Simulation summary

Q: What does DFT (PBEsol) give for WMo (space group R3, #146)?
A: The atomic volume is 16 A^3/atom.

Q: What does DFT-LDA give for VTi2SiC4 (space group P3m1, #156)?
A: The average DOS within approximately ±0.2 eV of the Fermi level is 0.465 states/eV per atom.

Task: estimate the DFT (r2SCAN) result for La2Ag4ZnIn3 (space group Amm2, #38) (shear strain of +6.75% between the [100] and [010] directions) (remark: without LO-TO splitting).
Answer: top zone-centre optical mode 219 cm^-1

Q: What does SCAN+rVV10 give for Ga2AlBN4 (space group P-42m, #111)?
A: The direction-averaged hole mass m_h (harmonic mean) is 0.596 m_e.

Task: estimate the N12 result for Cd3ZnHgSe3Te2 (space group Cm, #8).
Answer: ΔE_f -0.4 eV/atom

Task: estimate the DFT-LDA result for BiSbAs2 (space group R3m) (remark: without LO-TO splitting).
Answer: top zone-centre optical mode 211 cm^-1

Task: estimate the HISS result for CaTiPt2In (space group I-4m2, #119) (remark: without LO-TO splitting).
Answer: top zone-centre optical mode 233 cm^-1

Task: estimate the DFT (PBEsol) result for CdBi2HfO6 (space group R3, #146) (fixed MgBi2HfO6 cell).
Answer: frequency of the lowest Γ-point optical mode (negative values denote imaginary frequencies) 99.79 cm^-1, mean electronic dielectric constant ε_∞ 6.204, n_avg (long-wavelength limit, mean over directions) 2.491 and linear birefringence (e-ray index minus o-ray index) -0.107

Task: estimate the BLYP result for CsAgCdTe2 (space group I-4m2, #119) (remark: doubtful: it includes the strain energy of another functional's geometry).
Answer: ΔE_f -0.6 eV/atom

Task: estimate the DFT (r2SCAN) result for Sr3CaN2F2 (space group R-3m).
Answer: ΔE_f -2.1 eV/atom

Q: What does PET-OMAD-S+D3(BJ) (machine-learned potential) give for Zr3TiS8 (space group R-3m) (at 4 GPa) (remark: without LO-TO splitting)?
A: The top zone-centre optical mode is 366 cm^-1.

Q: What does DFT (r2SCAN) give for GaNbO4 (space group P21212, #18)?
A: The frequency of the lowest Γ-point optical mode (negative values denote imaginary frequencies) is 92.93 cm^-1, the directionally averaged lattice thermal conductivity κ_L at room temperature is 2.447 W/m·K and the isotopically pure lattice thermal conductivity κ_pure at room temperature, averaged over x, y and z is 2.449 W/m·K.